Calculated properties

Within HSE06-D3(BJ)//r2SCAN+rVV10, the etch step *Zn + *OH + HF(g) + HF(g) → *Zn-F + HF(g) + H2O(g) (HF turning OH into H2O, with a second HF as the proton's relay) on wurtzite-phase ZnO(0001) with a bridging OH density of 5.6 nm⁻² (supercell cross-section 1.08 nm²) (remark: not checked against measurements; the polar slab has an unscreened field) is found to have an overall reaction energy (isolated reactants to isolated products) of -0.42 eV and a reaction energy ΔE at the most favourable site found (isolated reactants to isolated products) of -0.49 eV.
Within r2SCAN+rVV10, the reaction In-O + CH3OH → In-OCH3 + H-O of one molecule with one In-O bond in In2O3 in non-crystalline form (for one 2.19 Å bond chosen as representative, with 6 O around the In under attack and 4 In around the leaving O, at 97°, 98° and 99° to the bond) (remark: this method missed its lab check on reaction energies; a learned potential made the glass; other bonds change too; the search is unsure in glasses with a metal; the molecule splits at another bond first; the attacked bond doesn't fully break) is found to have a net reaction energy E_rxn (reference: molecule in vacuum and empty glass matrix, negative values favorable) of 3.02 eV.
The reaction O-H* + (O)2Ta(NtBu)(NEt2)* → (O)3Ta(NtBu)* + HNEt2 (later ligand exchange; following O-H* + Ta(NtBu)(NEt2)3 → O-Ta(NtBu)(NEt2)2* + HNEt2 and then O-H* + O-Ta(NtBu)(NEt2)2* → (O)2Ta(NtBu)(NEt2)* + HNEt2; the grafted Ta is bonded to two O and one OH of the surface) on hydroxylated α-Al2O3(0001) surface bearing 15.3 bridging OH per nm² (slab area 1.37 nm² per cell) was studied in HSE06-D3(BJ)//r2SCAN+rVV10 (remark: not checked against measurements), where its E(separated products) − E(initial state) equals 0.55 eV, its energy change to the adsorbed products, before desorption equals -0.45 eV and its ΔE_des (gaseous product) equals 0.99 eV.
Within optB88-vdW//rev-vdW-DF2, the reaction Al(hfac)(CH3)2* → Al(hfac)(CH3)* + CH3* on Al/Cu-terminated η2-CuAl(001) (axes b < c < a) (hfac: hexafluoroacetylacetonate) (remark: this method puts whole depositions too far uphill) is found to have a reaction energy with each species adsorbed separately of -0.59 eV.
the reaction ZrCpCl3* → ZrCpCl2* + Cl* on Al-terminated D023-ZrAl3(110) was studied in r2SCAN+rVV10//rev-vdW-DF2 (remark: this method puts whole depositions too far uphill), where its reaction energy with each species adsorbed separately equals -0.52 eV.
Within RPBE//r2SCAN+rVV10, the etch step (*O)2Si(CH3)2 + HF(g) + NH3(g) → (*O)SiF(CH3)2 + *OH + NH3(g) (HF breaking the Si-O back bond, with NH3 as the proton's relay) on SiO2 (amorphous, Si-CH3 coverage 4.1 nm⁻²) (Si site, starting coordination 2 O (1.64, 1.65 Å) + 2 C (1.84, 1.85 Å), rupture of the 1.64 Å bond, lateral cell area 1.45 nm²) (remark: not checked against measurements; may include the release of crowding strain; one patch of a glass that a learned potential made; one site of one small amorphous model) is found to have an overall reaction energy (isolated reactants to isolated products) of -0.47 eV and an E(adsorbed products) − E(separated reactants) of -0.63 eV.
the decomposition of surface-bound AlCl3 to surface-bound AlCl2 and chlorine adatom on Mo(110) was studied in rev-vdW-DF2 (remark: this method puts whole depositions too far uphill), where its reaction energy with each species adsorbed separately equals -0.49 eV.
the surface dissociation step CH3CCC(CH3)O* + * → CH3CCCCH3* + O* on Co/Si-terminated CoSi2(110) was studied in rev-vdW-DF2 (remark: not checked against measurements), where its reaction energy with each species adsorbed separately equals -0.79 eV.
The etch step (*N)2(*NH)SiF + HF(g) + H2O(g) → (*N)(*NH)SiF2 + *NH + H2O(g) (HF breaking the Si-N back bond (to *N), with H2O as the proton's relay) on F/NH-terminated a-Si3N4 (4.3 F/nm², 4.3 NH/nm²) (site: Si, initial bonds: F 1.59 Å, N 1.69 Å, N 1.80 Å, N 1.84 Å, bond broken: 1.80 Å, cell area: 1.16 nm²) was studied in rev-vdW-DF2//r2SCAN+rVV10 (remark: not checked against measurements; a ligand bridges two atoms, which the equation doesn't show; its edge-sharing tetrahedra may be unusually reactive; one patch of a glass that a learned potential made; one site of one small amorphous model; the surface is metastable, as it has a lower form), where its overall reaction energy (isolated reactants to isolated products) equals -0.07 eV.
the decomposition of surface-bound NHNH to surface-bound NHN and hydrogen adatom on Rh(100) was studied in optB88-vdW//rev-vdW-DF2 (remark: not checked against measurements), where its reaction energy with each species adsorbed separately equals 0.13 eV.
the Al–Cl bond cleavage AlCl* → Al* + Cl* on the Al/Ru-terminated (110) face of RuAl was studied in r2SCAN+rVV10//rev-vdW-DF2 (remark: this method puts whole depositions too far uphill; the slab's lower magnetic state isn't used), where its reaction energy with each species adsorbed separately equals 0.36 eV.
the reaction HfH(cyclo[CCHCHCHCH])Cp(NH)* → Hf(cyclo[CCHCHCHCH])Cp(NH)* + H* on Hf/N-terminated HfN(100) was studied in optB88-vdW//rev-vdW-DF2 (remark: this method puts whole depositions too far uphill), where its reaction energy with each species adsorbed separately equals 0.40 eV.